Ta3Ru (Pm-3n, cubic) by DFT-PBEsol -> energy of formation -0.25 eV/atom
In2GaAl2As5 (I-4m2, tetragonal) by DFT-PBEsol -> energy of formation -0.30 eV/atom
SnPb2S2I2 (C2/m, monoclinic) by RPA@r²SCAN -> energy of formation -0.69 eV/atom
CsCl3 (R-3m, rhombohedral) by DFT (r2SCAN) -> energy of formation -1.17 eV/atom
Hf6Ag5Au (Cmm2, orthorhombic) by DFT-PBEsol -> energy of formation -0.22 eV/atom
FeCo2Pt (P4/mmm, tetragonal) by optB88-vdW -> energy of formation -0.09 eV/atom
CsAgS (P63/mmc, hexagonal) by DFT (r2SCAN) -> energy of formation -0.79 eV/atom
IrAl2 (P-62m, hexagonal) by DFT (r2SCAN) -> energy of formation -0.83 eV/atom
Sc2Ge2S7 (C2/m) by optB86b-vdW (remark: doubtful: it includes the strain energy of another functional's geometry) -> energy of formation -1.00 eV/atom
MgAuZn (Pm, monoclinic) by DFT-PBEsol -> energy of formation -0.32 eV/atom
Mg2CdZnSe4 (Pmm2, orthorhombic) by DFT-PBEsol -> energy of formation -0.91 eV/atom
In5Ga2P3As4 (R3m, rhombohedral) by hybrid DFT (HSE06) -> energy of formation -0.34 eV/atom
ZrRu3C (Pm-3m, cubic) by MACE-MPA-0 (machine-learned potential) -> energy of formation -0.31 eV/atom
La4Se3S3 (Pmc21) by DFT (r2SCAN) -> energy of formation -2.44 eV/atom
CdSe (P3221, trigonal) by PET-MAD-S 1.6+D3(BJ) (machine-learned potential) -> energy of formation -0.67 eV/atom; vs experimental value: CdSe (hexagonal, P63mc): formation enthalpy = -144.8 kJ/mol (298 K)
CaLa2Ga3 (P4/mmm) by BEEF-vdW -> energy of formation -0.53 eV/atom
MgCuGaSe3 (Cm, monoclinic) by r²SCAN+SOC (remark: doubtful: it includes the strain energy of another functional's geometry) -> energy of formation -0.84 eV/atom
ordered In0.75Ga0.25Sb (I-42m, tetragonal) by DFT (LDA) -> energy of formation -0.10 eV/atom
Ta2TiVN4 (P4mm, tetragonal) by vdW-DF-cx (remark: doubtful: it includes the strain energy of another functional's geometry) -> energy of formation -1.35 eV/atom
La2AlGe (Amm2, orthorhombic) by MACE-MPA-0 (machine-learned potential) -> energy of formation -0.67 eV/atom
ordered BaS0.25Se0.75 (Pmmm, orthorhombic) by DFT (r2SCAN) -> energy of formation -2.40 eV/atom
beta-Li3N (P63/mmc) by DFT (r2SCAN) -> energy of formation -0.49 eV/atom; vs experimental value: Li3N (P6/mmm): formation enthalpy = -164 kJ/mol
Ac4Se3STe2 (Cm, monoclinic) by DFT-PBEsol -> energy of formation -1.91 eV/atom
CaAl2La (Fm-3m, cubic) by DFT (LDA) -> energy of formation -0.29 eV/atom
BaCa2LaIr (P4/mmm, tetragonal) by r²SCAN+rVV10 -> energy of formation -0.28 eV/atom
LiAg2BiCl6 (R3, rhombohedral) by DFT (LDA) (remark: doubtful: it includes the strain energy of another functional's geometry) -> energy of formation -1.04 eV/atom
Sc2Ru3Al (Cmmm, orthorhombic) by OFR2 -> energy of formation -0.54 eV/atom
Hg3SeTe2 (P63mc, hexagonal) by PET-MAD-S 1.6 (machine-learned potential) -> energy of formation -0.21 eV/atom
LiTaIrAl (F-43m, cubic) by DFT (r2SCAN) -> energy of formation -0.77 eV/atom
V3Mo2Ru (P4/mmm) by hybrid DFT (HSE06) (remark: doubtful: it includes the strain energy of another functional's geometry) -> energy of formation -0.30 eV/atom
TiCu2Ir (Fm-3m, cubic) by DFT-PBEsol -> energy of formation -0.15 eV/atom
CoNiZnSi (F-43m, cubic) by DFT-PBEsol -> energy of formation -0.39 eV/atom